Formula, Space group, Case, Functional, Result
cubic Cu, "Fm-3m, No. 225", "pair of substitutional Mg and P atoms on the Cu sublattice, 3.58 Å pair in a 108-site cell, parent sites 3.57 Å apart, 4 host atoms common to both first shells", r2SCAN meta-GGA, change in the relaxation volume on pairing 0.6 Å³; largest displacement of a host atom 0.07 Å; Bader charge of Mg 1.53 e; shortest Mg-Cu distance 2.57 Å; displacement of Mg off the lattice site 0.03 Å; Bader charge of P -0.57 e
cubic Rh, "Fm-3m, No. 225", "pair of Ti atoms, each substituting for Rh,, 3.78 Å pair in a 108-site cell, parent sites 3.81 Å apart, 4 host atoms common to both first shells", r2SCAN meta-GGA, change in the relaxation volume on pairing -0.2 Å³; largest displacement of a host atom 0.03 Å; Bader charge of Ti 1.53 e; shortest Ti-Rh distance 2.68 Å; displacement of Ti off the lattice site 0.01 Å
hexagonal Ru, "P63/mmc, No. 194", "interstitial-interstitial C–O complex, 96-site supercell, C–O distance 2.19 Å, 3 shared host neighbors, C coordinated by 6 Ru and O by 4 Ru", r2SCAN meta-GGA, change in the relaxation volume on pairing 0.4 Å³; largest displacement of a host atom 0.42 Å; Bader charge of C -0.77 e; shortest C-Ru distance 1.91 Å; Bader charge of O -0.94 e; shortest O-Ru distance 1.82 Å